Calculated properties

r2SCAN+rVV10 gives ZrInBi [I4/mmm] a ħω_p of 3.24 eV, an rms band velocity at the Fermi level of 6.52 ×10⁵ m/s, a ρλ of 32.6 ×10⁻¹⁶ Ω m², a lowest plasma frequency ωp of 2.38 eV, a ħω_p (max) of 3.59 eV and a ρ0λ along the best axis of 25.9 ×10⁻¹⁶ Ω m². DFT-r2SCAN predicts that VCoGe [Pnma] has a ħω_p of 0.66 eV, an rms band velocity at the Fermi level of 1.14 ×10⁵ m/s, a ρλ of 143 ×10⁻¹⁶ Ω m², a lowest plasma frequency ωp of 0.45 eV, a ħω_p (max) of 0.78 eV and a ρ0λ along the best axis of 111 ×10⁻¹⁶ Ω m². DFT-r2SCAN gives Mg₂NiRh₅B₂ [P4/mbm] a ħω_p of 4.18 eV, an rms band velocity at the Fermi level of 4.75 ×10⁵ m/s, a ρλ of 14.8 ×10⁻¹⁶ Ω m², a lowest plasma frequency ωp of 2.66 eV, a ħω_p (max) of 6.18 eV and a ρ0λ along the best axis of 7.19 ×10⁻¹⁶ Ω m². r2SCAN+U predicts that hexagonal BaFeO₃ has a ħω_p of 0.86 eV, an rms band velocity at the Fermi level of 1.21 ×10⁵ m/s, a ρλ of 95.9 ×10⁻¹⁶ Ω m², a lowest plasma frequency ωp of 0.32 eV, a ħω_p (max) of 1.02 eV and a ρ0λ along the best axis of 70.1 ×10⁻¹⁶ Ω m². r2SCAN+rVV10 gives La₈As₃PTe₄ [R3̄m] a ħω_p of 3.33 eV, an rms band velocity at the Fermi level of 5.45 ×10⁵ m/s, a ρλ of 25.3 ×10⁻¹⁶ Ω m², a lowest plasma frequency ωp of 2.82 eV, a ħω_p (max) of 3.56 eV and a ρ0λ along the best axis of 22.3 ×10⁻¹⁶ Ω m². DFT-r2SCAN predicts that Pd₈AuSi₂ [Immm] has a ħω_p of 4.41 eV, an rms band velocity at the Fermi level of 5.45 ×10⁵ m/s, a ρλ of 14.9 ×10⁻¹⁶ Ω m², a lowest plasma frequency ωp of 3.98 eV, a ħω_p (max) of 4.76 eV and a ρ0λ along the best axis of 13.9 ×10⁻¹⁶ Ω m². r2SCAN+rVV10 gives Ba₂InGeTe₅ [Cmc2₁] a ħω_p of 1.71 eV, an rms band velocity at the Fermi level of 3.22 ×10⁵ m/s, a ρλ of 62.4 ×10⁻¹⁶ Ω m², a lowest plasma frequency ωp of 0.50 eV, a ħω_p (max) of 2.42 eV and a ρ0λ along the best axis of 36.4 ×10⁻¹⁶ Ω m². DFT-r2SCAN predicts that Y₂V₄Al₃N₃ [C2/c] has a ħω_p of 1.57 eV, an rms band velocity at the Fermi level of 1.73 ×10⁵ m/s, a ρλ of 39.5 ×10⁻¹⁶ Ω m², a lowest plasma frequency ωp of 0.94 eV, a ħω_p (max) of 1.83 eV and a ρ0λ along the best axis of 29.9 ×10⁻¹⁶ Ω m². DFT-r2SCAN gives Ta₃RuN [Cmcm] a ħω_p of 3.73 eV, an rms band velocity at the Fermi level of 3.69 ×10⁵ m/s, a ρλ of 14.0 ×10⁻¹⁶ Ω m², a lowest plasma frequency ωp of 2.94 eV, a ħω_p (max) of 4.36 eV and a ρ0λ along the best axis of 10.8 ×10⁻¹⁶ Ω m². DFT-r2SCAN predicts that Sr4MgRh [C2/c] has a ħω_p of 2.48 eV, an rms band velocity at the Fermi level of 3.52 ×10⁵ m/s, a ρλ of 29.8 ×10⁻¹⁶ Ω m², a lowest plasma frequency ωp of 2.23 eV, a ħω_p (max) of 2.70 eV and a ρ0λ along the best axis of 25.4 ×10⁻¹⁶ Ω m². DFT-r2SCAN gives Sc₄W₂In₃C₃ [C2/c] a ħω_p of 2.94 eV, an rms band velocity at the Fermi level of 4.21 ×10⁵ m/s, a ρλ of 26.0 ×10⁻¹⁶ Ω m², a lowest plasma frequency ωp of 1.30 eV, a ħω_p (max) of 3.51 eV and a ρ0λ along the best axis of 18.4 ×10⁻¹⁶ Ω m². DFT-r2SCAN gives W₂Rh₃Ir₃ [Pm] a ħω_p of 4.54 eV, an rms band velocity at the Fermi level of 4.18 ×10⁵ m/s, a ρλ of 10.8 ×10⁻¹⁶ Ω m², a lowest plasma frequency ωp of 4.21 eV, a ħω_p (max) of 4.75 eV and a ρ0λ along the best axis of 9.49 ×10⁻¹⁶ Ω m². DFT-r2SCAN gives Zr₂Ir₂Ga [Immm] a ħω_p of 4.23 eV, an rms band velocity at the Fermi level of 4.12 ×10⁵ m/s, a ρλ of 12.5 ×10⁻¹⁶ Ω m², a lowest plasma frequency ωp of 3.30 eV, a ħω_p (max) of 5.04 eV and a ρ0λ along the best axis of 9.65 ×10⁻¹⁶ Ω m². DFT-r2SCAN predicts that NbPt₉Ga₂ [P4/mmm] has a ħω_p of 2.78 eV, an rms band velocity at the Fermi level of 3.29 ×10⁵ m/s, a ρλ of 22.7 ×10⁻¹⁶ Ω m², a lowest plasma frequency ωp of 2.74 eV, a ħω_p (max) of 2.87 eV and a ρ0λ along the best axis of 21.7 ×10⁻¹⁶ Ω m². DFT-r2SCAN gives Ti₂Rh₄Zn₃ [P3̄m1] a ħω_p of 3.74 eV, an rms band velocity at the Fermi level of 4.27 ×10⁵ m/s, a ρλ of 16.1 ×10⁻¹⁶ Ω m², a lowest plasma frequency ωp of 3.30 eV, a ħω_p (max) of 4.49 eV and a ρ0λ along the best axis of 12.4 ×10⁻¹⁶ Ω m². r2SCAN+U gives SnVO₂ [C2/m] a ħω_p of 6.25 eV, an rms band velocity at the Fermi level of 14.0 ×10⁵ m/s, a ρλ of 17.8 ×10⁻¹⁶ Ω m², a ħω_p (max) of 7.66 eV and a ρ0λ along the best axis of 11.9 ×10⁻¹⁶ Ω m². DFT-r2SCAN predicts that LaMgInSn [Pmmm] has a ħω_p of 5.20 eV, an rms band velocity at the Fermi level of 7.81 ×10⁵ m/s, a ρλ of 15.1 ×10⁻¹⁶ Ω m², a lowest plasma frequency ωp of 4.96 eV, a ħω_p (max) of 5.53 eV and a ρ0λ along the best axis of 13.3 ×10⁻¹⁶ Ω m². DFT-r2SCAN predicts that Ti₂PdZn₃ [Fmmm] has a ħω_p of 2.30 eV, an rms band velocity at the Fermi level of 2.02 ×10⁵ m/s, a ρλ of 21.5 ×10⁻¹⁶ Ω m², a lowest plasma frequency ωp of 1.82 eV, a ħω_p (max) of 2.95 eV and a ρ0λ along the best axis of 14.0 ×10⁻¹⁶ Ω m². DFT-r2SCAN gives BaPt₂GaGe [P4/nmm] a ħω_p of 4.30 eV, an rms band velocity at the Fermi level of 4.91 ×10⁵ m/s, a ρλ of 13.6 ×10⁻¹⁶ Ω m², a lowest plasma frequency ωp of 2.91 eV, a ħω_p (max) of 4.85 eV and a ρ0λ along the best axis of 10.7 ×10⁻¹⁶ Ω m². DFT-r2SCAN gives LaMgB [Cmcm] a ħω_p of 4.49 eV, an rms band velocity at the Fermi level of 5.44 ×10⁵ m/s, a ρλ of 14.6 ×10⁻¹⁶ Ω m², a lowest plasma frequency ωp of 3.02 eV, a ħω_p (max) of 6.16 eV and a ρ0λ along the best axis of 8.15 ×10⁻¹⁶ Ω m². DFT-r2SCAN gives ScTiRu2 [Fm-3m] a ħω_p of 6.28 eV, an rms band velocity at the Fermi level of 6.81 ×10⁵ m/s and a ρλ of 9.34 ×10⁻¹⁶ Ω m². DFT-r2SCAN gives Sr8Ag2Au [C2/m] a ħω_p of 2.42 eV, an rms band velocity at the Fermi level of 3.39 ×10⁵ m/s, a ρλ of 30.4 ×10⁻¹⁶ Ω m², a lowest plasma frequency ωp of 2.03 eV, a ħω_p (max) of 2.81 eV and a ρ0λ along the best axis of 23.3 ×10⁻¹⁶ Ω m². DFT-r2SCAN gives Ca₃Ag₃Zn₂ [Cmcm] a ħω_p of 3.94 eV, an rms band velocity at the Fermi level of 5.55 ×10⁵ m/s, a ρλ of 19.5 ×10⁻¹⁶ Ω m², a lowest plasma frequency ωp of 2.71 eV, a ħω_p (max) of 4.64 eV and a ρ0λ along the best axis of 14.2 ×10⁻¹⁶ Ω m². r2SCAN+rVV10 predicts that KLuAgTe3 [P21/m] has a ħω_p of 2.26 eV, an rms band velocity at the Fermi level of 4.39 ×10⁵ m/s, a ρλ of 44.5 ×10⁻¹⁶ Ω m², a lowest plasma frequency ωp of 0.39 eV, a ħω_p (max) of 3.00 eV and a ρ0λ along the best axis of 24.7 ×10⁻¹⁶ Ω m². DFT-r2SCAN predicts that Y₅Ru₄In [P4/mmm] has a ħω_p of 5.29 eV, an rms band velocity at the Fermi level of 6.40 ×10⁵ m/s, a ρλ of 11.7 ×10⁻¹⁶ Ω m², a lowest plasma frequency ωp of 4.47 eV, a ħω_p (max) of 5.66 eV and a ρ0λ along the best axis of 10.4 ×10⁻¹⁶ Ω m². DFT-r2SCAN gives CoGaSn [C2/m] a ħω_p of 3.16 eV, an rms band velocity at the Fermi level of 4.30 ×10⁵ m/s, a ρλ of 22.3 ×10⁻¹⁶ Ω m², a lowest plasma frequency ωp of 2.20 eV, a ħω_p (max) of 3.98 eV and a ρ0λ along the best axis of 14.8 ×10⁻¹⁶ Ω m². DFT-r2SCAN gives La₃Mg₄ [I4/mmm] a ħω_p of 4.15 eV, an rms band velocity at the Fermi level of 4.41 ×10⁵ m/s, a ρλ of 13.8 ×10⁻¹⁶ Ω m², a lowest plasma frequency ωp of 3.00 eV, a ħω_p (max) of 4.62 eV and a ρ0λ along the best axis of 11.1 ×10⁻¹⁶ Ω m². DFT-r2SCAN gives Ni₆In₂AlSn₃ [Pmm2] a ħω_p of 4.56 eV, an rms band velocity at the Fermi level of 5.05 ×10⁵ m/s, a ρλ of 13.5 ×10⁻¹⁶ Ω m², a lowest plasma frequency ωp of 3.19 eV, a ħω_p (max) of 6.45 eV and a ρ0λ along the best axis of 7.87 ×10⁻¹⁶ Ω m². DFT-r2SCAN predicts that Hf2WAl [P4/mmm] has a ħω_p of 4.28 eV, an rms band velocity at the Fermi level of 5.30 ×10⁵ m/s, a ρλ of 14.6 ×10⁻¹⁶ Ω m², a lowest plasma frequency ωp of 3.40 eV, a ħω_p (max) of 4.66 eV and a ρ0λ along the best axis of 12.4 ×10⁻¹⁶ Ω m². DFT-r2SCAN gives Hf2In5 [P4/mbm] a ħω_p of 3.37 eV, an rms band velocity at the Fermi level of 4.79 ×10⁵ m/s, a ρλ of 22.0 ×10⁻¹⁶ Ω m², a lowest plasma frequency ωp of 2.16 eV, a ħω_p (max) of 4.97 eV and a ρ0λ along the best axis of 10.4 ×10⁻¹⁶ Ω m². DFT-r2SCAN gives LaPd5Si2 [Immm] a ħω_p of 3.60 eV, an rms band velocity at the Fermi level of 4.78 ×10⁵ m/s, a ρλ of 18.9 ×10⁻¹⁶ Ω m², a lowest plasma frequency ωp of 3.00 eV, a ħω_p (max) of 3.96 eV and a ρ0λ along the best axis of 15.9 ×10⁻¹⁶ Ω m². DFT-r2SCAN predicts that CoNi₆Cu₂ [P6̄m2] has a ħω_p of 6.37 eV, an rms band velocity at the Fermi level of 4.33 ×10⁵ m/s, a ρλ of 6.76 ×10⁻¹⁶ Ω m², a lowest plasma frequency ωp of 5.05 eV, a ħω_p (max) of 6.93 eV and a ρ0λ along the best axis of 5.35 ×10⁻¹⁶ Ω m².